First-principles data

formula	case	functional	remark	initial-state O 1s core-level shift (CLS) from the mean O binding energy in the defect-free film [eV]	O 1s binding energy shift in the initial-state approximation, relative to the same atom without the defect [eV]
amorphous oxide of Ga and Zn in the atomic ratio 2:1	O atom (bonded to 2 Ga and 1 Zn; 3.75 Å from the defect) at interstitial H (charge +1; as a hydroxyl; nearest metals Ga at 2.4 Å, Ga at 2.6 Å, Zn at 2.6 Å, Ga at 2.6 Å and Zn at 3.2 Å)	DFT (r2SCAN)	not checked against measurements; a learned potential made the glass; without the cell's charged background, about 0.2 eV higher per unit of positive charge; with the core hole its sign may differ	-0.02	0.15
amorphous oxide of In and Ga in the atomic ratio 2:1	O atom (bonded to 3 In and 1 Ga; 3.48 Å from the defect) at interstitial H (charge +1; as a hydroxyl; nearest metals In at 2.5 Å, In at 2.7 Å, Ga at 2.7 Å, In at 2.7 Å and In at 2.9 Å)	DFT (r2SCAN)	not checked against measurements; a learned potential made the glass; without the cell's charged background, about 0.2 eV higher per unit of positive charge; with the core hole its sign may differ	0.12	-0.01
amorphous oxide with a metal composition of In:Ga:Zn = 2:1:3	O atom (bonded to 1 In and 2 Zn; 3.63 Å from the defect) at an O vacancy holding one H (charge +1; as H on metal; the missing O was bonded to 4 In; nearest metals In at 2.1 Å, In at 2.2 Å, In at 2.4 Å, In at 2.7 Å and Zn at 3.0 Å)	DFT (r2SCAN)	not checked against measurements; a learned potential made the glass; without the cell's charged background, about 0.2 eV higher per unit of positive charge; with the core hole its sign may differ	0.17	0.25
amorphous In-Ga-Zn oxide (In:Ga:Zn = 1:2:1)	O atom (bonded to 2 Ga and 1 Zn; 2.80 Å from the defect) at an O vacancy holding two H (charge +2; as one H on metal and a hydroxyl; the missing O was bonded to 2 In, 1 Ga and 1 Zn; nearest metals Zn at 2.0 Å, In at 2.2 Å, In at 2.3 Å, Ga at 2.5 Å and In at 3.4 Å)	DFT (r2SCAN)	not checked against measurements; a learned potential made the glass; without the cell's charged background, about 0.2 eV higher per unit of positive charge; with the core hole its sign may differ	0.01	0.07
amorphous oxide of Ga and Zn in the atomic ratio 1:2	O atom (bonded to 1 Ga and 3 Zn; 3.68 Å from the defect) at interstitial H (charge -1; as a hydroxyl; nearest metals Zn at 2.3 Å, Zn at 2.4 Å, Zn at 2.6 Å, Zn at 2.7 Å and Ga at 3.0 Å)	DFT (r2SCAN)	not checked against measurements; a learned potential made the glass; metals trap two of the electrons, and in HSE06 such forms are almost never as stable as charge +1; includes a lasting rearrangement of the glass; without the cell's charged background, about 0.2 eV higher per unit of positive charge; with the core hole its sign may differ	0.11	0.07
amorphous oxide of In and Zn in the atomic ratio 1:1	O atom (bonded to 2 In and 2 Zn; 2.96 Å from the defect) at an O vacancy holding one H (charge +1; as H on metal; the missing O was bonded to 2 In and 2 Zn; nearest metals Zn at 1.9 Å, In at 2.1 Å, In at 2.2 Å, Zn at 2.3 Å and Zn at 3.0 Å)	DFT (r2SCAN)	not checked against measurements; a learned potential made the glass; without the cell's charged background, about 0.2 eV higher per unit of positive charge; with the core hole its sign may differ	-0.20	0.09
amorphous oxide of In and Zn in the atomic ratio 1:2	O atom (bonded to 1 In and 3 Zn; to 2 In and 2 Zn without the defect; 2.64 Å from the defect) at interstitial H (charge -1; as a hydroxyl; nearest metals Zn at 2.2 Å, Zn at 2.4 Å, Zn at 2.5 Å, In at 2.7 Å and In at 2.7 Å)	DFT (r2SCAN)	not checked against measurements; a learned potential made the glass; metals trap two of the electrons, and in HSE06 such forms are almost never as stable as charge +1; includes a lasting rearrangement of the glass; without the cell's charged background, about 0.2 eV higher per unit of positive charge; with the core hole its sign may differ	-0.64	-0.45
amorphous oxide of In and Zn in the atomic ratio 1:3	O atom (bonded to 2 In and 2 Zn; 3.18 Å from the defect) at an O vacancy with one H 3.4 Å away (charge -1; as H on metal; the missing O was bonded to 3 In and 1 Zn; the metals nearest to the vacant site are In at 1.7 Å, Zn at 2.0 Å, Zn at 2.2 Å, Zn at 2.7 Å and Zn at 3.0 Å)	DFT (r2SCAN)	not checked against measurements; a learned potential made the glass; it may ionize in a larger cell; metals trap two of the electrons, and in HSE06 such forms are almost never as stable as charge +1; without the cell's charged background, about 0.2 eV higher per unit of positive charge; with the core hole its sign may differ	0.49	0.27
amorphous oxide of Ga and Zn in the atomic ratio 1:5	O atom (bonded to 1 Ga and 2 Zn; 3.00 Å from the defect) at an O vacancy with one H 2.3 Å away (charge -1; as H on metal; the missing O was bonded to 1 Ga and 3 Zn; the metals nearest to the vacant site are Zn at 1.3 Å, Ga at 1.5 Å, Zn at 2.0 Å, Zn at 2.4 Å and Zn at 3.5 Å)	DFT (r2SCAN)	not checked against measurements; a learned potential made the glass; metals trap two of the electrons, and in HSE06 such forms are almost never as stable as charge +1; without the cell's charged background, about 0.2 eV higher per unit of positive charge; with the core hole its sign may differ	-0.37	0.13
amorphous oxide with a metal composition of In:Ga:Zn = 1:1:4	O atom (bonded to 1 In and 3 Zn; 3.94 Å from the defect) at interstitial H (charge +1; as a hydroxyl; nearest metals Zn at 2.4 Å, Zn at 2.5 Å, Zn at 2.5 Å, Zn at 2.7 Å and In at 3.2 Å)	DFT (r2SCAN)	not checked against measurements; a learned potential made the glass; without the cell's charged background, about 0.2 eV higher per unit of positive charge; with the core hole its sign may differ	0.36	0.05
amorphous oxide of In and Ga in the atomic ratio 3:1	O atom (bonded to 2 In and 1 Ga; 3.64 Å from the defect) at interstitial H (charge +1; as a hydroxyl; nearest metals In at 2.4 Å, In at 2.6 Å, Ga at 2.8 Å, In at 2.8 Å and In at 3.0 Å)	DFT (r2SCAN)	not checked against measurements; a learned potential made the glass; includes a lasting rearrangement of the glass; without the cell's charged background, about 0.2 eV higher per unit of positive charge; with the core hole its sign may differ	-0.11	-0.05
amorphous oxide of Ga and Zn in the atomic ratio 1:1	O atom (bonded to 1 Ga and 2 Zn; 3.11 Å from the defect) at an O vacancy holding two H (charge 0; as two H on metals; the missing O was bonded to 1 Ga and 2 Zn; nearest metals Ga at 1.8 Å, Zn at 2.0 Å, Zn at 2.1 Å, Zn at 2.8 Å and Zn at 3.7 Å)	DFT (r2SCAN)	not checked against measurements; a learned potential made the glass; with the core hole its sign may differ	-0.49	-0.07